Computed values

With DFT-LDA, we obtain for the (010) facet of Ga₃AlSeTe₅ (Cm) (6.2 Å thick) an ionization potential (IP) of 5.30 eV.
Calculations on Caᵢ (q = 0) in Ba₅Ca (P4/mmm) (supercell of 24 atoms, under calcium-rich conditions) with HSE06 hybrid DFT (remark: doubtful: it includes the strain energy of another functional's geometry) yield a defect formation enthalpy ΔHf of 1.65 eV.
With N12, we obtain for Si_Ge in Ge₃P₄ (P4̄3m) (substitution level 1/24) (remark: doubtful: it includes the strain energy of another functional's geometry) a substitution energy of -0.31 eV.
With r2SCAN meta-GGA, we obtain for the (010) facet of BaO₆Br₂ (C2/c) (8.1 Å thick) an ionization potential (IP) of 7.38 eV.
Calculations on Hᵢ (q = 0) in Ba₃AlSn₂O₉ (P3̄m1) (30-atom cell, μi = μi(pure element)) with DFT (PBEsol) yield a defect formation enthalpy ΔHf of -1.65 eV.
Calculations on a neutral Zn interstitial in Ba4Zn4N (I4/mmm) (36-atom cell, from the pure elements) with PET-OMat-S (machine-learned potential) yield a defect formation enthalpy ΔHf of 0.74 eV.
With HSE06 hybrid DFT, we obtain for HNiOCl (R3m) a net magnetic moment μ of 0.50 μ_B/atom.
With DFT (PBEsol), we obtain for V_N (q = 0) (site 1 of 3) in Zr₅TiN₆ (P3̄m1) (36-atom cell, μi = μi(pure element)) a defect formation enthalpy ΔHf of 3.40 eV.
With DFT (PBEsol), we obtain for Hf₂AlN (R3̄m) a density of states within about 0.4 eV of the Fermi energy of 0.340 states/eV per atom.
Calculations on In substituting for Si (next to 4 Mo, 6 Si and 2 W) in W2TiMoSi4 (Pmm2) (1 in 16) with rev-vdW-DF2 yield a density of states within about 0.4 eV of the Fermi energy of 0.522 states/eV per atom.
With DFT (PBEsol), we obtain for a neutral Al-on-Ga antisite (next to 4 As) in Ga2Al3As3Sb2 (Imm2) (30-atom cell, from the pure elements) a defect formation enthalpy ΔHf of -0.24 eV.
Calculations on the (100) facet of FeNbGe₂ (P4/nmm) (3.6 Å thick) with PBEsol+DMFT yield a largest long-lived d-shell local moment in the paramagnetic state of 0.991 μB, a largest instantaneous d-shell moment m_inst of 1.991 μB and an effective mass enhancement of 1.884.